Task: estimate the DFT-r2SCAN result for MgCdZnO$_{3}$ (C2/m).
Answer: a-axis length 13.78 Å, cell parameter along the b axis 3.088 Å, c lattice constant 6.254 Å and ∠(a, c) of the conventional cell 103.2 °

Task: estimate the mBEEF result for a neutral Te interstitial (Te$_\text{i}$) in Zn$_{6}$S$_{3}$Se$_{2}$Te (Cm) (calculated in a cell of 36 atoms).
Answer: theoretical largest gap near E$_{F}$ 1.543 eV and theoretical HOMO-LUMO gap 1.543 eV

Task: estimate the mBEEF result for a neutral Se antisite on the Pb site (Se$_\text{Pb}$) in PbSe (P$\bar{3}$m1) (calculated in a cell of 36 atoms) (remark: doubtful: the cell's symmetry or starting geometry may have kept it from a lower structure).
Answer: theoretical largest gap near E$_{F}$ 0.457 eV and theoretical HOMO-LUMO gap 0.000 eV
Experiment gives undoped PbSe (phase not stated) a band gap of 0.26 eV (298 K, direct, at L, optical absorption).

Task: estimate the v2-sregTM result for a sheet of PtSe2 (R-3m) (2 layers).
Answer: EA 4.56 eV

Q: What does DFT-r2SCAN give for stannite CuZn$_{2}$InS$_{4}$ (I$\bar{4}$2m)?
A: The a-axis length is 5.454 Å, the c lattice constant is 10.96 Å, the crystal density is 4.457 g/cm3, the average distance from each atom to its closest neighbor is 2.335 Å and the separation of the closest pair of atoms is 2.303 Å.

Task: estimate the MS-PBEl result for TiV$_{2}$MoN$_{4}$ (P3m1).
Answer: D(E) averaged from about 0.4 eV below to about 0.4 eV above E$_{F}$ 0.390 states/eV per atom

Task: estimate the vdW-DF2 result for Mg4SeO3 (Pm-3m) (remark: doubtful: the cell and its end members may not have kept one structure).
Answer: alloy formation enthalpy from the Fm$\bar{3}$m parent compounds MgO and MgSe 517.2 meV per atom

Q: What does DFT-r2SCAN give for SrSbAsO$_{6}$ (P312)?
A: The heat of formation is -1.99 eV per atom.

Q: What does AM05 give for ZrNbSb (I4/mmm)?
A: The D(E) averaged from about 0.2 eV below to about 0.2 eV above E$_{F}$ is 0.571 states/eV per atom.

Task: estimate the r2SCAN+SOC result for a neutral Al vacancy (V$_\text{Al}$) (next to 8 Ru) in Ru$_{2}$RhAl$_{3}$ (P4/mmm) (24-atom supercell, elemental reference states).
Answer: defect formation energy 4.88 eV

Task: estimate the DFT (LDA) result for B11 TiAg.
Answer: D(E) averaged from about 0.4 eV below to about 0.4 eV above E$_{F}$ 0.608 states/eV per atom

Q: What does PET-OMAD-S (machine-learned potential) give for Ba$_{2}$CdAsBi (Cmc2$_{1}$)?
A: The heat of formation is -0.86 eV per atom.

Q: What does r2SCAN+rVV10 give for the (11-20) surface of TaCrAlC (P-6m2) (7.4 Å film)?
A: The theoretical band gap is 0.00 eV.

Q: What does HISS give for a neutral Zr-on-Sn antisite in ZrAuInSn (Pmmm) (32-atom cell)?
A: The D(E) averaged from about 0.4 eV below to about 0.4 eV above E$_{F}$ is 0.361 states/eV per atom.

Task: estimate the DFT-HSE06 result for a neutral Hf vacancy (V$_\text{Hf}$) in Hf$_{2}$Mo$_{4}$CN$_{5}$ (C2) (calculated in a cell of 36 atoms).
Answer: D(E) averaged from about 0.4 eV below to about 0.4 eV above E$_{F}$ 0.232 states/eV per atom

Q: What does DFT-PBEsol give for Hf substituting for Ti (next to 8 Ir and 4 Ti) in Ti5MnIr6 (P2/m) (1 in 10) (remark: not the ground state)?
A: The substitution energy is 0.20 eV.

Q: What does SOGGA give for the (100) surface of Rh2Pd (I4/mmm) (8.1 Å film) (remark: doubtful: it includes the strain energy of another functional's geometry)?
A: The surface energy is 2.66 J/m2.

Task: estimate the PBEsol+DMFT result for CoAu$_{5}$ (P4/mmm).
Answer: theoretical band gap 0.00 eV

Q: What does DFT-HSE06 give for the RbIn$_{4}$I$_{5}$ (110) surface (I4/m) (7.7 Å thin film)?
A: The average distance from each atom to its closest neighbor is 3.255 Å, the separation of the film's two opposite outermost atomic planes is 6.183 Å and the separation of the closest pair of atoms is 3.192 Å.

Task: estimate the DFT-PBEsol result for a neutral Ni-on-Sn antisite (site 2 of 3) in Ni2InSn (Pmm2) (24-atom cell, from the pure elements).
Answer: defect formation energy 2.35 eV

Q: What does AM05 give for the (100) surface of VMo8 (I4/mmm) (9.3 Å film)?
A: The D(E) averaged from about 0.2 eV below to about 0.2 eV above E$_{F}$ is 0.917 states/eV per atom.

Q: What does DFT-PBEsol give for Zn substituting for In in MgSc2In (P4/mmm) (1 in 8)?
A: The D(E) averaged from about 0.4 eV below to about 0.4 eV above E$_{F}$ is 0.885 states/eV per atom.

Q: What does DFT (LDA) give for the (100) surface of CdZn4Se4Te (Imm2) (8.2 Å film)?
A: The theoretical band gap is 1.44 eV.

Q: What does DFT-HSE06 give for a neutral Se interstitial (Se$_\text{i}$) in Cd$_{3}$Se$_{2}$Te (I$\bar{4}$m2) (calculated in a cell of 30 atoms)?
A: The maximum host-atom displacement is 1.165 Å.